r2SCAN+rVV10 predicts that scheelite-type NaBiMo2O8 (space group No. 82) has an average volume per atom of 13.0 A^3/atom.
r2SCAN predicts that PdRh2TiTe6 (space group No. 163) has a magnetic moment per atom of 0.11 μB/atom.